formula  case  method  remark  result
Ta-doped InGaZnO4 (R3m, 11.1% of Ga sites substituted, 1.4×10²¹ cm⁻³)  crystal with Ga and Zn in separate layers, periodic array of neutral dopants, at the undoped r2SCAN lattice, no spin-orbit coupling  LAK on r2SCAN geometries  not checked against measurements  band velocity renormalization v/v_undoped at the Fermi surface (corrected for Brillouin-zone folding) 0.98; Bloch character of the unfolded band at the Fermi energy 94 %; Ta-projected weight of the band at EF 2.8 %; pre-doping band weight on the replaced atom at EF 2.0 %
InGaZnO4 (R3m) with [Mg_Zn] = 7.7×10²⁰ cm⁻³ (6.25% of all Zn sites)  crystal with Ga and Zn in separate layers, periodic array of neutral dopants, at the undoped r2SCAN lattice, no spin-orbit coupling  r2SCAN meta-GGA  not checked against measurements  doped-to-undoped conduction band velocity ratio at the filling level for one electron per dopant, corrected for supercell band folding 0.99; unfolded conduction-band spectral weight at the Fermi level expected for one electron per dopant 100 %; fraction of conduction-band weight on magnesium at the level one electron per dopant would fill to 0.1 %; percentage contribution of the replaced atom to the undoped conduction band, at the level it would fill to if each dopant gave one electron 0.5 %
cubic SiC (3C, F-43m) doped with 7.6×10²⁰ cm⁻³ Bi (1.56% of the Si sites)  periodic array of neutral dopants, at the undoped r2SCAN lattice, no spin-orbit coupling  TASK on r2SCAN geometries  not checked against measurements  band velocity renormalization v/v_undoped at the Fermi surface (corrected for Brillouin-zone folding) 0.99; Bloch character of the unfolded band at the Fermi energy 99 %; Bi-projected weight of the band at EF 2.8 %; pre-doping band weight on the replaced atom at EF 1.1 %
Sb-doped Si3Ge (P-4m2, 6.25% of Ge sites substituted, 7.5×10²⁰ cm⁻³)  ordered alloy, periodic array of neutral dopants, at the undoped r2SCAN lattice, no spin-orbit coupling  HSE06 on r2SCAN geometries  not checked against measurements  band velocity renormalization v/v_undoped at the Fermi surface (corrected for Brillouin-zone folding) 1.01; Bloch character of the unfolded band at the Fermi energy 98 %; Sb-projected weight of the band at EF 4.4 %; pre-doping band weight on the replaced atom at EF 1.7 %